Computed values

| Crystal | Symmetry | Method | Remark | Result |
|---|---|---|---|---|
| orthorhombic CsCuUTe3 | Cmcm, #63 | r²SCAN+rVV10 | - | electron occupation of the 5p subshell per cesium atom 6.0; centroid of the occupied Cs 5p PDOS (E_VBM = 0) -8.67 eV; electron occupation of the 3d subshell per copper atom 9.8; centroid of the occupied Cu 3d PDOS (E_VBM = 0) -2.14 eV; electron occupation of the 6d subshell per uranium atom 2.5; electron occupation of the 5f subshell per uranium atom 3.0 |
| hexagonal Zr2NiSb2 | P6_3/mmc, #194 | r2SCAN | - | Im ε_inter at ħω = 3 eV 12; Im ε_inter at ħω = 5 eV 11 |
| tetragonal Nb5As4 | I4/m, #87 | r2SCAN | - | minimum niobium–arsenic bond distance d_min 2.64 Å |
| C8H8N2Br2 | C2/m | HSE06 | - | calculated smallest direct band-gap energy E_g,dir 5.17 eV; calculated energy gap including spin-orbit interaction 5.04 eV |
| orthorhombic YMn6Ga6 | Imm2, #44 | r2SCAN | - | g(E_F) 0.49 per eV per atom |
| tetragonal Nb4CrRu3 | P4/mmm, #123 | r2SCAN | metallic, and in good metals electrons carry most of the heat | B/G 3.91; compressional wave velocity 5.75 km/s; shear wave velocity 2.51 km/s; mean sound velocity v_m 2.83 km/s; Debye temperature θ_D 338 K; minimum lattice thermal conductivity 0.96 W/m-K |
| monoclinic BiSb7 | Pm, #6 | r²SCAN+rVV10 | - | bulk modulus K 38 GPa |
| orthorhombic Hf6Ru5Rh | Immm, #71 | r2SCAN | - | Im ε_inter at ħω = 3 eV 15; Im ε_inter at ħω = 5 eV 13 |